First-principles data

compound & symmetry & system & method & magnetic moment per atom [μ_B/atom] & experiment \\
\hline
Mn$_{2}$Ge$_{2}$Se$_{3}$Te & No. 6 & -1.6% uniaxial strain parallel to [100] & rev-vdW-DF2 & 1.19 & - \\
Ni2H & R-3m & +1% uniaxial strain along [0001] & BLYP & 0.13 & - \\
Sn$_{2}$RuTaO$_{6}$ & No. 25 & - & AM05 & 0.07 & - \\
MnSiSb$_{2}$ & No. 156 & +3% (0001) biaxial strain & DFT-LDA & 0.84 & - \\
Na5CoF8 & R-3m & - & PBE+U & 0.29 & - \\
L21 Ru$_{2}$FeSn & - & - & DFT (PBEsol) & 1.02 & saturation moment per atom = 0.825 μB (Heusler, 77 K, in a field of 7 kOe) \\
Rb$_{2}$ZnCoCl$_{6}$ & No. 164 & - & HSE06 hybrid DFT & 0.30 & - \\
Ni$_{4}$FeRu$_{3}$ & No. 166 & pressurized to 7.5 GPa & RPBE & 0.56 & - \\